Calculated properties

| crystal | space group | system | functional | remark | result |
|---|---|---|---|---|---|
| SnLa₂Te₇ | Cmmm | - | vdW-DF-cx | - | volume 32 Å³/atom |
| palladium dioxide (PdO₂) | P3̄m1 | temperature: 300, bands: hse06, carriers: holes, doping: 20 | AMSET (r²SCAN's bands fitted to HSE06's, without spin-orbit coupling) | - | mobility of holes at 300 K by AMSET 50 cm²/(V s); mobility of holes at 300 K by AMSET along the second-best axis 64 cm²/(V s); share of polar phonons in the pure crystal's scattering of holes at 300 K 48 %; rate at which polar phonons scatter holes in the pure crystal at 300 K 7.2 per ps; mobility with 10²⁰ holes per cm³ at 300 K by AMSET 10 cm²/(V s); conductivity with 10²⁰ holes per cm³ at 300 K by AMSET 161 S/cm |
| Cd₂PI | Pna2₁ | - | DFT-HSE06 | - | theoretical band gap 2.0 eV |
| Al₂PdRh | Fm3̄m | wavelength: 633, thickness: 10 | PBEsol, for the best-conducting or the mean polarisation | above a zero of ε1 at 2.28 eV that is too damped to count | energy of the lowest plasmon for the best-conducting or the mean polarisation 18.92 eV |